Simulation summary

DFT (PBEsol) gives a (100) slab of strontium scandium antimonide (SrScSb) (P4/nmm, tetragonal) (9.0-Å-thick slab) a N(E) within ~0.2 eV of EF of 1.190 states/eV per atom.
HSE03 gives ordered Sc₀.₇₅Al₀.₂₅N(001) (Pmmn, orthorhombic) (12.3-Å-thick slab) a calculated bandgap of 1.36 eV.
r2SCAN meta-GGA gives F_O (next to 1 Cr, 2 Ni and 1 Zn) in zinc chromium nickel oxide (ZnCrNiO₄) (Imma, orthorhombic) (substituted fraction x = 1/16) a lattice constant a of 5.852 Å, a b-axis lattice constant of 5.873 Å, a c of 8.297 Å, a ⟨d⟩ from the doped site to its 4 NNs of 2.109 Å and a ΔV/V (per-atom volumes) of 1.259 %.
SevenNet-0 (machine-learned potential) predicts that HfNbMn₂ intermetallic (Fm3̄m, cubic) has a bulk modulus B0 of 190 GPa.